Computed values

| formula | symmetry | theory | remark | highest Γ-point phonon frequency [cm-1] |
|---|---|---|---|---|
| Cs3BiO4 | Pnma | r2SCAN+rVV10 | without LO-TO splitting | 643 |
| PtSnSe | P213 | DFT-r2SCAN | without LO-TO splitting | 207 |
| LiCdSb | F-43m | DFT-r2SCAN | without LO-TO splitting | 237 |
| TlAgTe | #216 | DFT-r2SCAN | without LO-TO splitting | 72 |